Computed values

[r2SCAN meta-GGA] LiPN2 (I-42d, no. 122): rms displacement of Li along c at 298 K = 0.116 angstrom, rms vibrational amplitude of lithium in a direction perpendicular to c at 298 K = 0.092 angstrom, rms displacement of P along c at 298 K = 0.052 angstrom, rms vibrational amplitude of phosphorus in a direction perpendicular to c at 298 K = 0.050 angstrom, rms displacement of N along c at 298 K = 0.068 angstrom, rms vibrational amplitude of nitrogen in a direction perpendicular to c at 298 K = 0.061 angstrom
[r2SCAN + SOC] BaZn2O3 (Immm), electrons: maximum PF/τ at 300 K = 2.3 ×10¹⁰ W/(m K² s), maximum PF/τ at 600 K = 6.4 ×10¹⁰ W/(m K² s), maximum PF/τ at 900 K = 12 ×10¹⁰ W/(m K² s)
[r2SCAN + SOC] Sb8Te9 (R-3m) (remark: The undoped crystal's own electrons and holes change the coefficient by 10 μV/K or more up to 10¹⁹ per cm³ at 300 K, up to 10²⁰ at 600 K and up to 10²⁰ at 900 K, and the second set's often at heavier doping and lower temperature too. Those values, of which some even have their sign reversed, hang on the overlap, and on giving electrons and holes the same relaxation time. r2SCAN can close a real gap. HSE06 gives these bands no gap): σ_a/τ (undoped, 300 K) = 4.6 ×10¹⁸ per Ω m s, σ_a/τ (undoped, 600 K) = 7.3 ×10¹⁸ per Ω m s, σ_a/τ (undoped, 900 K) = 10 ×10¹⁸ per Ω m s
[HSE06 + SOC] ZrZnSr2S5 (Cmc2_1, no. 36): σ_a/τ (undoped, 900 K) = 0.00032 ×10¹⁸ per Ω m s, ratio of b-axis electrical conductivity to relaxation time at 900 K without doping = 2.9e-05 ×10¹⁸ per Ω m s, c-axis electrical conductivity per relaxation time σ/τ of the undoped material at 900 K = 0.00011 ×10¹⁸ per Ω m s
[r2SCAN+U] Ni9ZnO10 (P-1, no. 2), temperature: 300 K: κ_ph ∥ a = 21 W/m·K, phonon thermal conductivity along b = 22 W/m·K, c-axis phonon thermal conductivity k_ph = 20 W/m·K
[r2SCAN+U] VTa2O6 (C2/m, no. 12), temperature: 600 K: κ_ph ∥ a = 2.8 W/m·K, phonon thermal conductivity along b = 3.5 W/m·K, c-axis phonon thermal conductivity k_ph = 2.2 W/m·K
[r2SCAN meta-GGA] RhNbP (Pnma, no. 62) (remark: In frozen waves, with the same functional and other k-points, the mode nearest to the one at 76 cm⁻¹ lies at 87, so that frequency is doubtful): pressure coefficient of the highest-frequency mode = 3.1 cm-1/GPa, Grüneisen parameter of the highest-frequency mode = 1.90, minimum phonon Gruneisen parameter with a low-frequency cutoff of 50 cm-1 = 1.7, K_0 = 244 GPa
[r2SCAN + SOC] Ni3Ca4C5 (C2/m, no. 12) (remark: The undoped crystal's own electrons and holes change the coefficient by 10 μV/K or more up to 10²¹ per cm³ at 300 K, up to 10²¹ at 600 K and up to 10²¹ at 900 K, and the second set's often at heavier doping and lower temperature too. Those values, of which some even have their sign reversed, hang on the overlap, and on giving electrons and holes the same relaxation time. r2SCAN can close a real gap. HSE06 gives these bands no gap): thermopower S at 300 K (undoped, direction of third-highest electrical conductivity) = -29 μV/K, thermopower S at 600 K (undoped, direction of third-highest electrical conductivity) = -56 μV/K, thermopower S at 900 K (undoped, direction of third-highest electrical conductivity) = -78 μV/K
[HSE06 + SOC] MgCa2AsP (Cmc2_1, no. 36), electrons as charge carriers: 900 K Seebeck coefficient when doped to 1e+18 carriers per cubic centimeter = -575 μV/K, 900 K Seebeck coefficient when doped to 1e+19 carriers per cubic centimeter = -379 μV/K, 900 K Seebeck coefficient when doped to 1e+20 carriers per cubic centimeter = -201 μV/K, 900 K Seebeck coefficient when doped to 1e+21 carriers per cubic centimeter = -96 μV/K
[HSE06 + SOC] Li2AuIn (F-43m), holes: 300 K Seebeck coefficient when doped to 1e+18 carriers per cubic centimeter = 0 μV/K, 300 K Seebeck coefficient when doped to 1e+19 carriers per cubic centimeter = 0 μV/K, 300 K Seebeck coefficient when doped to 1e+20 carriers per cubic centimeter = 0 μV/K, 300 K Seebeck coefficient when doped to 1e+21 carriers per cubic centimeter = 0 μV/K
[HSE06 + SOC] InGeS3 (C2/m, no. 12), hole-type charge carriers: 600 K Seebeck coefficient when doped to 1e+18 carriers per cubic centimeter = 680 μV/K, 600 K Seebeck coefficient when doped to 1e+19 carriers per cubic centimeter = 482 μV/K, 600 K Seebeck coefficient when doped to 1e+20 carriers per cubic centimeter = 284 μV/K, 600 K Seebeck coefficient when doped to 1e+21 carriers per cubic centimeter = 90 μV/K
[r2SCAN meta-GGA] ZnSnO2 (C2/m): maximum phonon frequency = 601 cm⁻¹, highest zone-centre LO frequency = 595 cm⁻¹, mean phonon frequency = 272 cm⁻¹, Debye temperature from the first moment of the phonon density of states = 523 K, width of the largest phonon bandgap = 0 cm⁻¹, zero-point energy correction = 50.7 meV/atom
[r2SCAN+rVV10] Cs2Ni3Se4 (Fmmm), at 300 K: κ_ph ∥ a = 3.2 W/m·K, phonon thermal conductivity along b = 3.0 W/m·K, c-axis phonon thermal conductivity k_ph = 0.63 W/m·K
[HSE06 + SOC] Ba2P7Cl (P2_1/m, no. 11), hole-type charge carriers: (PF/τ)_max (300 K, abs(S) ≥ 100 μV/K) = 13 ×10¹⁰ W/(m K² s)
[r2SCAN+U and HSE06] RhFeSr3O6 (R-3c, no. 167): ε_s = 14
[r2SCAN+rVV10] Bi2Rb (Fd-3m, no. 227): pressure coefficient of the highest-frequency mode = 4.6 cm-1/GPa, Grüneisen parameter of the highest-frequency mode = 2.00, minimum phonon Gruneisen parameter with a low-frequency cutoff of 50 cm-1 = 1.5, K_0 = 34 GPa